Formula, Symmetry, System, Theory, Remark, E_vac − EF [eV]
(110)-oriented orthorhombic Au3Pt surface, Pmmm, 11.6 Å thick, TM, -, 5.3
Pd2ZrMg, -, "(110)-oriented film, about 9 Å thick, with zinc in place of the outermost magnesium", PBEsol, -, 4.2
BiSbSeTe2, -, "Br_Te (next to 3 Bi) in a sheet, 7.14% Br substitution", r²SCAN, doubtful, 4.0
(11-20)-oriented trigonal Ga2Ir2LaSr surface, P-3m1, 6.4 Å thick, vdW-DF-cx, -, 3.0
(010)-oriented orthorhombic RuTa5 surface, Cmmm, 20.5 Å thick, r²SCAN, -, 4.8
(001)-oriented tetragonal AlZr4 surface, I4/m, 8.5 Å thick, TM, -, 3.8
Hf2InN, R3m, "(11-20) surface, 6.4 Å film", HSE06, -, 3.4
(10-10)-oriented trigonal PdRhIr surface, P-3m1, 9.4 Å thick, HSE06, -, 5.1
CrIr2Zn, P4/mmm, "(110) surface, 3.8 Å film", PBEsol, -, 5.0
(110)-oriented tetragonal PdPt2Co surface, P4/mmm, 7.6 Å thick, PBEsol, -, 5.3
(010)-oriented monoclinic ZnAgNiLa2 surface, P2_1/m, 9.0 Å thick, PBEsol, -, 3.3
(10-10)-oriented trigonal Fe3CrSb4 surface, P-3m1, 10.2 Å thick, TM, -, 4.6
Na2PdSe2, Cmc21, "(100) surface, 5.5 Å film", r²SCAN, -, 4.2
In3Se2S2, C2/m, "(110) surface, 7.4 Å film", r2SCAN+rVV10, -, 5.1
Mo2V, -, "(010)-oriented film, thickness ≈ 11 Å, indexed as {110} in the underlying cubic cell", HSE06, -, 4.6
Ti3MoCo2Si3, Amm2, "(010) surface, 21.5 Å film", PBEsol, -, 4.2